Task: estimate the DFT (PBEsol) result for Ga3In2BAs6 (space group Pm) (remark: doubtful: the cell and its end members may not have kept one structure).
Answer: ΔH_mix relative to In5BAs6 (Pm) and Ga5BAs6 (Pm) 17.61 meV atom⁻¹